YCoNi3B (C222) / TPSS (remark: doubtful: it includes the strain energy of another functional's geometry) / ΔEf: -0.4 eV per atom
BaNa4Cs (P-6m2, #187) / PBE+D3 (remark: doubtful: it includes the strain energy of another functional's geometry) / ΔEf: 0.0 eV per atom